First-principles data

formula  symmetry  case  functional  remark  result  expt.
Ta₂Si(1 0 1) surface  No. 140  9.7 Å thick  PW91  -  DOS within ~0.2 eV of E_F 0.825 states/eV per atom  -
MgCdTe₂  No. 156  antimony-for-tellurium substitution (site 4 of 6), 1/18 substitution  LDA  doubtful: the moment doesn't fit the electron count, so bands are partly filled on this k-mesh  calculated widest gap in the density of states around E_F 0.762 eV; calculated occupied-unoccupied gap 0.000 eV  -
Ga₂AlN₃  No. 36  neutral vacancy on the nitrogen sublattice (site 3 of 3), relative to the pure elements, supercell of 24 atoms  PBE+D3(BJ)  doubtful: it includes the strain energy of another functional's geometry  formation energy E_f 4.04 eV  -
ScInN2  P4/mmm  -  PBE  -  E_f -0.71 eV per atom  -
wurtzite AlSb(11-20) surface  -  10.9 Å thick  WC  -  electron affinity (EA) 3.76 eV  AlSb (zincblende, F-43m): electron affinity 3.53 eV (single crystal)
ZnO  -  -  PBEsol0  -  calculated widest gap in the density of states around E_F 3.096 eV; calculated occupied-unoccupied gap 3.096 eV  band gap 3.2 eV (wurtzite)
FePdNi₂(1 0 0) surface  No. 139  3.6 Å thick  MACE-MPA-0 (machine-learned potential)  -  surface formation energy 1.79 J/m²  -
W₃SiC₄  No. 215  -  PBE  -  DOS within ~0.4 eV of E_F 0.519 states/eV per atom; largest normal-mode wavenumber at the simulation cell's Brillouin-zone center 725.4 cm⁻¹; mixing energy relative to SiC and WC in the F-43m structure 155.4 meV per atom  -
Cr3Te2Se  P-6m2  (11-20) surface, 3.8 Å film  PBE  doubtful: it includes the strain energy of another functional's geometry  surface formation energy 0.22 J/m²  -
Li2RhPtGa4  R-3m  neutral C interstitial, 32-atom cell, from the pure elements  PBE  doubtful  formation energy E_f 3.06 eV  -
CaCd₃(1 1 1) surface  No. 221  7.9 Å thick  PBEsol  -  surface formation energy 0.58 J/m²  -
Ti₂VPt  No. 225  zinc-for-platinum substitution, 1/8 substitution  PBEsol  -  substitutional energy 2.15 eV  -
Al₂SeS  -  neutral vacancy on the selenium sublattice in a sheet, 36-atom simulation cell  HSE03  doubtful  ionization potential (IP) 6.05 eV  -
Y₂O₃(0001) surface  No. 167  12.7 Å thick  LDA  doubtful: it includes the strain energy of another functional's geometry  surface formation energy 1.67 J/m²  Y2O3 (cubic, Ia-3): mean surface energy 1.66 J/m² (surface enthalpy)
SnGeO₄(0 1 0) surface  No. 14  4.9 Å thick  HSE06@PBE  -  electron affinity (EA) 6.07 eV  -
Ti  -  (0001) film, about 9 Å thick  r2SCAN  -  DOS within ~0.2 eV of E_F 1.603 states/eV per atom  -
Na₂AgBi₃S₆  No. 2  neutral vacancy on the bismuth sublattice (site 1 of 2), relative to the pure elements, supercell of 24 atoms  PET-OMat-S (machine-learned potential)  -  formation energy E_f 2.75 eV  -
BaTaSbO₆(11-20) surface  No. 149  10.7 Å thick  SevenNet-0 (machine-learned potential)  -  surface formation energy 0.82 J/m²  -
FeSb₂(0 1 0) surface  No. 58  16.1 Å thick  PBEsol  doubtful  DOS within ~0.2 eV of E_F 0.663 states/eV per atom  -
Nb2C  P-3m1  (11-20) surface, 7.8 Å film  PBE  -  calculated VBM–CBM gap 0.00 eV  bulk NbC0.5 (alloy, orthorhombic): band gap 0 eV (a metal, no gap)
In₅P₄As  No. 44  -  PBEsol  doubtful: it includes the strain energy of another functional's geometry  E_f -0.20 eV per atom  -
C54-TiSi₂(0 0 1) surface  -  4.3 Å thick  PBE  -  E_vac − E_F 3.94 eV  TiSi2 (Fddd): work function 3.95 eV
Sb2Te3  R-3m  sheet, 3 layers  LDA  -  electron affinity (EA) 4.36 eV  -
Co3Ni2Si10  C2/m  Fe substituting for Co (site 2 of 2), 1 in 6  PBE  -  DOS within ~0.4 eV of E_F 0.259 states/eV per atom  -
VSi(0 1 0) surface  No. 38  7.5 Å thick  revPBE  doubtful: it includes the strain energy of another functional's geometry  surface formation energy 1.96 J/m²  -
TiIrSi₂(1 0 0) surface  No. 11  9.2 Å thick  PBEsol  -  DOS within ~0.2 eV of E_F 0.657 states/eV per atom  -
Ba₃Sr  No. 225  neutral vacancy on the strontium sublattice, 32-atom simulation cell  PBEsol  -  mean radial shift ⟨Δr⟩ of the defect's first neighbours (negative if inward) -0.147 Å; maximum atomic displacement in the host lattice 0.185 Å  -
Nb₂V₂CN₃  No. 44  -  PBE  doubtful  DOS within ~0.4 eV of E_F 0.439 states/eV per atom  -
Mg₂Zn₃O₅  No. 160  aluminum-for-zinc substitution (site 3 of 3), 16.7% Al doping  PBEsol  -  unit cell dimension a 3.224 Å; cell parameter along the c axis 39.80 Å; mean dopant-site bond length (CN = 4) 1.870 Å; relative change in mean atomic volume 0.722 %  -
CsCl-type LaHg  No. 221  -  LDA  -  calculated VBM–CBM gap 0.00 eV  -
rock-salt ScN  Fm-3m  -  r2SCAN  doubtful: it includes the strain energy of another functional's geometry  E_f -2.19 eV per atom  formation enthalpy -75 kcal/mol (298 K)
Hg₂SeTe  No. 160  indium-for-mercury substitution (next to 3 Se and 1 Te), 1/14 substitution  PBE+D3  doubtful: it includes the strain energy of another functional's geometry  substitutional energy -0.62 eV  -